Computed values

tetragonal SnZn$_2$SiP$_4$ (I-4, no. 82) was studied in Boltzmann equation in r2SCAN, where its off-diagonal fraction κ$_{OD}$/κ$_L$ at 300 K (BTE, r2SCAN) equals 0.28 %, its ratio of largest to smallest principal lattice thermal conductivity at 300 K from the phonon Boltzmann equation at the r²SCAN level equals 1.12, its lattice thermal conductivity along the least conductive direction at 300 K (BTE, r2SCAN) equals 25.76 W/m·K, its r2SCAN BTE mode-averaged phonon linewidth normalized by frequency at 300 K equals 0.83 % and its mean phonon thermal conductivity at 300 K calculated with the r2SCAN functional equals 27.9 W/m·K.
monoclinic HfTeSe$_4$ (P2/m, no. 10) was studied in Boltzmann equation in r2SCAN+rVV10, where its off-diagonal fraction κ$_{OD}$/κ$_L$ at 300 K (BTE, r2SCAN) equals 3.38 %, its ratio of largest to smallest principal lattice thermal conductivity at 300 K from the phonon Boltzmann equation at the r²SCAN level equals 4.41, its smallest principal value of the lattice thermal conductivity tensor at 300 K from r²SCAN with van der Waals interactions equals 1.37 W/m·K, its r2SCAN+vdW average phonon linewidth-to-frequency ratio at 300 K equals 3.8 % and its average κ$_L$ at 300 K (BTE, r2SCAN) equals 4.42 W/m·K.
tetragonal PbLi$_2$GeO$_4$ (I-42m, no. 121) was studied in Boltzmann equation in r2SCAN, where its off-diagonal fraction κ$_{OD}$/κ$_L$ at 300 K (BTE, r2SCAN) equals 18.26 %, its ratio of largest to smallest principal lattice thermal conductivity at 300 K from the phonon Boltzmann equation at the r²SCAN level equals 1.42, its r2SCAN phonon thermal conductivity κ$_{ph}$ in the direction of poorest heat conduction at 300 K equals 1.92 W/m·K, its r2SCAN BTE mode-averaged phonon linewidth normalized by frequency at 300 K equals 5.63 % and its average κ$_L$ at 300 K (BTE, r2SCAN) equals 2.45 W/m·K.
ScAl3N4 (Cm) was studied in Boltzmann equation in r2SCAN, where its off-diagonal fraction κ$_{OD}$/κ$_L$ at 300 K (BTE, r2SCAN) equals 0.00 %, its ratio of largest to smallest principal lattice thermal conductivity at 300 K from the phonon Boltzmann equation at the r²SCAN level equals 1.50, its lattice thermal conductivity along the least conductive direction at 300 K (BTE, r2SCAN) equals 72.70 W/m·K, its r2SCAN BTE mode-averaged phonon linewidth normalized by frequency at 300 K equals 0.30 % and its mean phonon thermal conductivity at 300 K calculated with the r2SCAN functional equals 86.4 W/m·K.
chalcopyrite InLiTe$_2$ was studied in Boltzmann equation in r2SCAN, where its off-diagonal fraction κ$_{OD}$/κ$_L$ at 300 K (BTE, r2SCAN) equals 1.00 %, its κ$_L$,max/κ$_L$,min (r2SCAN, 300 K) equals 1.37, its r2SCAN phonon thermal conductivity κ$_{ph}$ in the direction of poorest heat conduction at 300 K equals 4.63 W/m·K, its r2SCAN average phonon linewidth-to-frequency ratio at 300 K equals 1.3 % and its average κ$_L$ at 300 K (BTE, r2SCAN) equals 5.21 W/m·K.
Within Boltzmann equation in r2SCAN, Ca3Lu4O9 (R3) is found to have an off-diagonal fraction κ$_{OD}$/κ$_L$ at 300 K (BTE, r2SCAN) of 13.71 %, a κ$_L$,max/κ$_L$,min (r2SCAN, 300 K) of 1.18, a r2SCAN phonon thermal conductivity κ$_{ph}$ in the direction of poorest heat conduction at 300 K of 3.18 W/m·K, a r2SCAN average phonon linewidth-to-frequency ratio at 300 K of 3.3 % and an average κ$_L$ at 300 K (BTE, r2SCAN) of 3.37 W/m·K.
BiAl2P (I-42d) was studied in Boltzmann equation in r2SCAN+rVV10, where its off-diagonal fraction κ$_{OD}$/κ$_L$ at 300 K (BTE, r2SCAN) equals 0.43 %, its ratio of largest to smallest principal lattice thermal conductivity at 300 K from the phonon Boltzmann equation at the r²SCAN level equals 1.18, its lattice thermal conductivity along the least conductive direction at 300 K (BTE, r2SCAN) equals 20.39 W/m·K, its r2SCAN BTE mode-averaged phonon linewidth normalized by frequency at 300 K equals 0.55 % and its average κ$_L$ at 300 K (BTE, r2SCAN) equals 22.88 W/m·K.
tetragonal SrLi$_2$GeO$_4$ (I-42m, no. 121) was studied in Boltzmann equation in r2SCAN, where its off-diagonal fraction κ$_{OD}$/κ$_L$ at 300 K (BTE, r2SCAN) equals 5.28 %, its ratio of largest to smallest principal lattice thermal conductivity at 300 K from the phonon Boltzmann equation at the r²SCAN level equals 1.17, its r2SCAN phonon thermal conductivity κ$_{ph}$ in the direction of poorest heat conduction at 300 K equals 4.93 W/m·K, its r2SCAN BTE mode-averaged phonon linewidth normalized by frequency at 300 K equals 2.20 % and its average κ$_L$ at 300 K (BTE, r2SCAN) equals 5.49 W/m·K.
Within Boltzmann equation in r2SCAN+rVV10, tetragonal ordered In$_{0.5}$Al$_{0.5}$Sb (I-42d, no. 122) is found to have an off-diagonal fraction κ$_{OD}$/κ$_L$ at 300 K (BTE, r2SCAN) of 0.68 %, a ratio of largest to smallest principal lattice thermal conductivity at 300 K from the phonon Boltzmann equation at the r²SCAN level of 1.13, a lattice thermal conductivity along the least conductive direction at 300 K (BTE, r2SCAN) of 13.63 W/m·K, a r2SCAN BTE mode-averaged phonon linewidth normalized by frequency at 300 K of 0.60 % and an average κ$_L$ at 300 K (BTE, r2SCAN) of 14.77 W/m·K.
Within Boltzmann equation in r2SCAN, IrSbS (Pca21) is found to have an off-diagonal fraction κ$_{OD}$/κ$_L$ at 300 K (BTE, r2SCAN) of 0.18 %, a ratio of largest to smallest principal lattice thermal conductivity at 300 K from the phonon Boltzmann equation at the r²SCAN level of 1.16, a lattice thermal conductivity along the least conductive direction at 300 K (BTE, r2SCAN) of 19.39 W/m·K, a r2SCAN BTE mode-averaged phonon linewidth normalized by frequency at 300 K of 0.24 % and a mean phonon thermal conductivity at 300 K calculated with the r2SCAN functional of 21.14 W/m·K.
Within Boltzmann equation in r2SCAN, monoclinic InMgF$_5$ (C2/c, no. 15) is found to have an off-diagonal fraction κ$_{OD}$/κ$_L$ at 300 K (BTE, r2SCAN) of 19.30 %, a ratio of largest to smallest principal lattice thermal conductivity at 300 K from the phonon Boltzmann equation at the r²SCAN level of 1.85, a lattice thermal conductivity along the least conductive direction at 300 K (BTE, r2SCAN) of 2.36 W/m·K, a r2SCAN BTE mode-averaged phonon linewidth normalized by frequency at 300 K of 4.48 % and a mean phonon thermal conductivity at 300 K calculated with the r2SCAN functional of 3.12 W/m·K.
Within Boltzmann equation in r2SCAN, Rb2HgSnTe4 (I-42m) is found to have an off-diagonal fraction κ$_{OD}$/κ$_L$ at 300 K (BTE, r2SCAN) of 14.22 %, a ratio of largest to smallest principal lattice thermal conductivity at 300 K from the phonon Boltzmann equation at the r²SCAN level of 2.14, a lattice thermal conductivity along the least conductive direction at 300 K (BTE, r2SCAN) of 0.39 W/m·K, a r2SCAN BTE mode-averaged phonon linewidth normalized by frequency at 300 K of 4.68 % and an average κ$_L$ at 300 K (BTE, r2SCAN) of 0.54 W/m·K.